{"compound": "KF(100) deposited on BaZnF4(110)", "method": "r²SCAN+rVV10", "ideal work of separation [J/m^2]": 0.565, "shortest interatomic distance across the interface [angstrom]": 2.05, "interfacial dipole shift [eV]": -1.78}
{"compound": "cubic C(110)/AlN(11-20) stack", "method": "r²SCAN+rVV10 with HSE06 band edges", "valence-band offset (C minus AlN) [eV]": 2.13, "conduction-band offset (C minus AlN) [eV]": 1.79}